Compound; Symmetry; Case; observed; Functional; Remark; Result
YInV2O8; I-4m2; -; -; DD-r2SCANH; -; "computed largest spacing between adjacent energy levels near the Fermi level 5.157 eV; computed ε(lowest unoccupied) − ε(highest occupied) 5.157 eV"
CdZn3S2Se2; Pm, no. 6; Mg-for-Zn substitution (site 2 of 3), site fraction 1/12; -; HISS; -; "computed largest spacing between adjacent energy levels near the Fermi level 2.980 eV; computed ε(lowest unoccupied) − ε(highest occupied) 2.980 eV"
rock-salt CdS; Fm-3m; Ge substituting for Cd, 1 in 27; undoped CdS (wurtzite, P63mc): band gap 2.5 eV (bulk); rev-vdW-DF2; -; "computed largest spacing between adjacent energy levels near the Fermi level 0.813 eV; computed ε(lowest unoccupied) − ε(highest occupied) 0.813 eV"
B4P2AsSb; P-4m2; -; -; GFN1-xTB (tight binding); -; "computed largest spacing between adjacent energy levels near the Fermi level 1.247 eV; computed ε(lowest unoccupied) − ε(highest occupied) 1.247 eV"
Cs2AuSb; Cmcm, no. 63; -; -; DD-r2SCANH; -; "computed largest spacing between adjacent energy levels near the Fermi level 1.983 eV; computed ε(lowest unoccupied) − ε(highest occupied) 1.983 eV"
bismuth sulfobromide; P2_1/m, no. 11; neutral interstitial Li, simulation box of 24 atoms; undoped BiSBr (Pnma): optical gap 1.96 eV (optical absorption); r2SCAN+D3(BJ); -; "computed largest spacing between adjacent energy levels near the Fermi level 1.645 eV; computed ε(lowest unoccupied) − ε(highest occupied) 0.000 eV"
Y2C3N6; P-1, no. 2; Pd-for-Y substitution, site fraction 1/6; -; DD-RSH-CAM; doubtful: a hybrid seldom loses a moment, so this one has probably kept a false state from its start; "computed largest spacing between adjacent energy levels near the Fermi level 1.528 eV; computed ε(lowest unoccupied) − ε(highest occupied) 0.000 eV; net magnetic moment of the simulation cell (spin only) 0.000 Bohr magnetons; max. atomic spin moment m_s 0.000 Bohr magnetons"
Mg3Zn3S4Se2; P3m1, no. 156; -; -; HSE06; -; "computed largest spacing between adjacent energy levels near the Fermi level 3.076 eV; computed ε(lowest unoccupied) − ε(highest occupied) 3.076 eV"